DFT results

Calculations on Cu2CdSiS4 (space group I-42m) with DFT-r2SCAN yield a static permittivity of 10.

With DFT-r2SCAN, we obtain for SrCaYBiO6 (space group P-1) a static permittivity of 22.

Calculations on palladium platinum sulfide (PdPt3S8) (space group R-3m) with r2SCAN and r2SCAN+rVV10 yield a static permittivity of 14.

Calculations on Sn2SiS4 (space group P21/c) with r2SCAN and r2SCAN+rVV10 yield a static permittivity of 22.

With DFT-r2SCAN, we obtain for LaCuOSe (space group P4/nmm) a static permittivity of 20.

Calculations on Cs2SrP2O7 (space group C2/c) with DFT-r2SCAN yield a static permittivity of 8.

With DFT-r2SCAN, we obtain for barium cerium platinum oxide (Ba2CePtO6) (space group Fm-3m) a static permittivity of 21.

Calculations on Cu2Sc2Ge4O13 (space group P21/m) with r2SCAN and HSE06 yield a static permittivity of 8.

With r2SCAN+U and HSE06, we obtain for PbMnO(BO3) (space group Pnma) a static permittivity of 15.

Calculations on CdZnGe2P4 (space group I-4) with DFT-r2SCAN yield a static permittivity of 13.

Calculations on CaMnSi2O6 (space group C2/c) with PBEsol+U yield a static permittivity of 10.

With DFT-r2SCAN, we obtain for Er2Zn(SO4)2(TeO3)2 (space group P-1) a static permittivity of 9.

Calculations on cotunnite-type SrH2 (space group Pnma) with DFT-r2SCAN yield a static permittivity of 10.

With DFT-r2SCAN, we obtain for magnesium zinc sulfide (MgZn3S4) (space group P-43m) a static permittivity of 8.

With r2SCAN+U and HSE06, we obtain for calcium vanadium oxide (CaV2O4) (space group C2221) a static permittivity of 15.

Calculations on ilmenite-type LiAsO3 with DFT-r2SCAN yield a static permittivity of 10.

Calculations on BaSc2(P2O7)2 (space group P-1) with DFT-r2SCAN yield a static permittivity of 8.

Calculations on BaFe2(PO4)2 (space group P1) with r2SCAN+U and HSE06 yield a static permittivity of 10.

With DFT-r2SCAN, we obtain for imiterite Ag2HgS2 a static permittivity of 16.

Calculations on Y2Ru2O7 pyrochlore with PBEsol+U yield a static permittivity of 20.

Calculations on CaFeTeO6 (space group P312) with r2SCAN+U and PBEsol+U yield a static permittivity of 14.

Calculations on TlGe3TaO9 (space group P-6c2) with DFT-r2SCAN yield a static permittivity of 13.

Calculations on Co(CH4N2S)2(SCN)2 (space group P-1) with r2SCAN+rVV10 and HSE06 yield a static permittivity of 6.

With DFT-r2SCAN, we obtain for La3AgSiS7 (space group P63) a static permittivity of 15.

With r2SCAN and HSE06, we obtain for silver copper fluoride (Ag5CuF8) (space group I-4) a static permittivity of 16.

Experiment gives TiO2 (rutile, P42/mnm) a static permittivity of 100 (ceramic). With DFT-r2SCAN, we obtain for TiO2(B) (space group C2/m) a static permittivity of 30.

With DFT-r2SCAN, we obtain for BaGa2TeO6 (space group C2/c) a static permittivity of 10.

Calculations on SrZr3O4F6 (space group Fm-3m) with DFT-r2SCAN yield a static permittivity of 17.

As measured, Al2O3 (corundum, R-3c) has a static permittivity of 9 (298 K, at 60 Hz). With DFT-r2SCAN, we obtain for aluminum oxide (Al2O3) (space group C2/m) a static permittivity of 8.

Calculations on nickel titanium oxide (Ni15Ti4O24) (space group P-3m1) with r2SCAN+U and HSE06 yield a static permittivity of 10.

Calculations on WMoTe4 (space group Cmm2) with r2SCAN and r2SCAN+rVV10 yield a static permittivity of 15.